DFT results

Compound, Space group, System, Functional, Result
Ni-Cu-Zn compound Ni₄Cu₃Zn, I4/mmm, "(100) surface plane, thickness t = 7.9 Å", r²SCAN, mean nearest-neighbour (NN) spacing 2.408 Å; slab thickness d between the centres of the outermost atoms 6.407 Å; shortest interatomic distance d_min 2.395 Å
Zr-Pt-Zn compound Zr₄PtZn, C2/m, "(100) surface plane, thickness t = 16.3 Å", GGA-PBEsol, mean nearest-neighbour (NN) spacing 2.832 Å; slab thickness d between the centres of the outermost atoms 14.18 Å; shortest interatomic distance d_min 2.747 Å
LiTaO₃ (lithium tantalum oxide), Cmcm, "(010) surface plane, thickness t = 3.8 Å", GGA-PBEsol, mean nearest-neighbour (NN) spacing 1.888 Å; slab thickness d between the centres of the outermost atoms 2.303 Å; shortest interatomic distance d_min 1.819 Å
Sc₃RhGaAl₂Sn₂, -, "(010)-oriented slab, ~12 Å thick ({10-10} of the parent hexagonal lattice), outermost Sc replaced by Mg", GGA-PBEsol, mean nearest-neighbour (NN) spacing 2.669 Å; vertical distance between the top and bottom atoms 10.58 Å; distance from a substituent to the closest unsubstituted atom of the slab 2.613 Å
BaIrNiSi₂ (barium iridium nickel silicide), I4̄m2, "(100) surface plane, thickness t = 6.0 Å", r²SCAN, mean nearest-neighbour (NN) spacing 2.491 Å; slab thickness d between the centres of the outermost atoms 5.056 Å; shortest interatomic distance d_min 2.166 Å
Y-Sc-Ag-Cu compound YScAgCu, P4mm, "(110) surface plane, thickness t = 7.2 Å", r²SCAN, mean nearest-neighbour (NN) spacing 2.791 Å; slab thickness d between the centres of the outermost atoms 5.061 Å; shortest interatomic distance d_min 2.629 Å
V-W compound V₉W, P2₁/m, "(010) surface plane, thickness t = 6.3 Å", r²SCAN, mean nearest-neighbour (NN) spacing 2.524 Å; slab thickness d between the centres of the outermost atoms 4.209 Å; shortest interatomic distance d_min 2.501 Å
CaCoNiSi₂ (calcium cobalt nickel silicide), I4̄m2, "(100) surface plane, thickness t = 3.9 Å", r²SCAN, mean nearest-neighbour (NN) spacing 2.350 Å; slab thickness d between the centres of the outermost atoms 2.284 Å; shortest interatomic distance d_min 2.226 Å
Hf2InN, R3m, "(11-20) surface, 8.0 Å film", r²SCAN, mean nearest-neighbour (NN) spacing 2.360 Å; slab thickness d between the centres of the outermost atoms 6.431 Å; shortest interatomic distance d_min 2.061 Å
BaCo2Ge2, I4/mmm, "(100) surface, 5.9 Å film", GGA-PBEsol, mean nearest-neighbour (NN) spacing 2.435 Å; slab thickness d between the centres of the outermost atoms 4.565 Å; shortest interatomic distance d_min 2.197 Å
CrSCl, P3m1, "2D slab, 1L", rVV10, mean nearest-neighbour (NN) spacing 2.400 Å; vertical distance between the top and bottom atoms 2.766 Å; a 3.449 Å
Ba-Pt-Ga compound BaPt₂Ga₂, -, "(100)-oriented slab, thickness ≈ 9 Å, Al substituted for the outermost Ga", GGA-PBEsol, mean nearest-neighbour (NN) spacing 2.650 Å; vertical distance between the top and bottom atoms 6.862 Å; distance from a substituent to the closest unsubstituted atom of the slab 2.483 Å
GeTe, R3̄m, "2D slab, 3 layers thick", r2SCAN+rVV10, mean nearest-neighbour (NN) spacing 2.747 Å; vertical distance between the top and bottom atoms 21.15 Å; average layer-to-layer distance 8.181 Å
PbHfO₃ (lead hafnium oxide), P2₁/m, "(010) surface plane, thickness t = 8.6 Å", HSE, mean nearest-neighbour (NN) spacing 2.104 Å; slab thickness d between the centres of the outermost atoms 7.604 Å; shortest interatomic distance d_min 1.946 Å
CrP (chromium phosphide), -, "(100)-oriented slab, thickness ≈ 9 Å, Mn substituted for the outermost Cr", GGA-PBEsol, mean nearest-neighbour (NN) spacing 2.277 Å; vertical distance between the top and bottom atoms 7.808 Å; distance from a substituent to the closest unsubstituted atom of the slab 2.228 Å
InGa₂P₂Sb(010) surface, Cm, thickness t = 4.1 Å, HSE, mean nearest-neighbour (NN) spacing 2.390 Å; slab thickness d between the centres of the outermost atoms 3.219 Å; shortest interatomic distance d_min 2.291 Å
W-Ru-Ir compound W₃RuIr₂, P4/mmm, "(110) surface plane, thickness t = 7.8 Å", r²SCAN, mean nearest-neighbour (NN) spacing 2.642 Å; slab thickness d between the centres of the outermost atoms 5.865 Å; shortest interatomic distance d_min 2.601 Å
CeRh2Ge2, I4/mmm, "(100) surface, 4.1 Å film", GGA-PBEsol, mean nearest-neighbour (NN) spacing 2.524 Å; slab thickness d between the centres of the outermost atoms 3.156 Å; shortest interatomic distance d_min 2.452 Å
Ni₆Zn₂N (nickel zinc nitride), -, "(111)-oriented slab, roughly 12 angstroms thick, using the ordered phase's crystallographic axes, outermost nickel atoms replaced by copper", GGA-PBEsol, mean nearest-neighbour (NN) spacing 2.015 Å; vertical distance between the top and bottom atoms 10.56 Å; distance from a substituent to the closest unsubstituted atom of the slab 1.903 Å
Y2IrNiAl, Imm2, "(100) surface, 8.3 Å film", r²SCAN, mean nearest-neighbour (NN) spacing 2.586 Å; slab thickness d between the centres of the outermost atoms 6.343 Å; shortest interatomic distance d_min 2.428 Å
Ga₂Al₂AsSb₃(010) surface, Cm, thickness t = 6.4 Å, HSE, mean nearest-neighbour (NN) spacing 2.553 Å; slab thickness d between the centres of the outermost atoms 4.905 Å; shortest interatomic distance d_min 2.427 Å
AuInTe₂ (gold indium telluride), I4̄2m, "(001) surface plane, thickness t = 20.7 Å", HSE, mean nearest-neighbour (NN) spacing 2.646 Å; shortest interatomic distance d_min 2.569 Å
UReB₄ (uranium rhenium boride), Cmmm, "(010) surface plane, thickness t = 4.6 Å", r²SCAN, mean nearest-neighbour (NN) spacing 1.999 Å; slab thickness d between the centres of the outermost atoms 3.472 Å; shortest interatomic distance d_min 1.719 Å
PbSn₂Se₂Te(112̄0) surface, P3m1, thickness t = 8.6 Å, HSE, mean nearest-neighbour (NN) spacing 2.820 Å; slab thickness d between the centres of the outermost atoms 6.779 Å; shortest interatomic distance d_min 2.732 Å
U-Co-Sn compound U₂Co₂Sn, P4/mbm, "(100) surface plane, thickness t = 7.2 Å", GGA-PBEsol, mean nearest-neighbour (NN) spacing 2.490 Å; slab thickness d between the centres of the outermost atoms 5.590 Å; shortest interatomic distance d_min 2.412 Å
SnGe₄S₄Te(112̄0) surface, R3m, thickness t = 5.8 Å, GGA-PBEsol, mean nearest-neighbour (NN) spacing 2.428 Å; slab thickness d between the centres of the outermost atoms 4.279 Å; shortest interatomic distance d_min 2.203 Å
SrBe₂N₂ (strontium beryllium nitride), I4/mcm, "(101) surface plane, thickness t = 8.9 Å", HSE, mean nearest-neighbour (NN) spacing 1.776 Å; slab thickness d between the centres of the outermost atoms 7.256 Å; shortest interatomic distance d_min 1.482 Å
YVGe (yttrium vanadium germanide), P4/nmm, "(100) surface plane, thickness t = 3.9 Å", r²SCAN, mean nearest-neighbour (NN) spacing 2.633 Å; slab thickness d between the centres of the outermost atoms 2.084 Å; shortest interatomic distance d_min 2.514 Å
Ni-Ag-In compound Ni₂AgIn₂, -, "(0001)-oriented slab, roughly 10 angstroms thick, using the ordered phase's crystallographic axes, outermost indium atoms replaced by bismuth", GGA-PBEsol, mean nearest-neighbour (NN) spacing 2.569 Å; vertical distance between the top and bottom atoms 8.991 Å; distance from a substituent to the closest unsubstituted atom of the slab 2.609 Å
TlTaF₆ (thallium tantalum fluoride), R3̄m, "(112̄0) surface plane, thickness t = 11.6 Å", GGA-PBEsol, mean nearest-neighbour (NN) spacing 2.023 Å; slab thickness d between the centres of the outermost atoms 10.50 Å; shortest interatomic distance d_min 1.885 Å
ZrWCoSi₂ (zirconium tungsten cobalt silicide), I4̄m2, "(100) surface plane, thickness t = 3.7 Å", GGA-PBEsol, mean nearest-neighbour (NN) spacing 2.423 Å; slab thickness d between the centres of the outermost atoms 3.053 Å; shortest interatomic distance d_min 2.326 Å
Nb₄AgSnC₂ (niobium silver tin carbide), P6̄m2, "(112̄0) surface plane, thickness t = 7.9 Å", r²SCAN, mean nearest-neighbour (NN) spacing 2.294 Å; slab thickness d between the centres of the outermost atoms 7.157 Å; shortest interatomic distance d_min 2.050 Å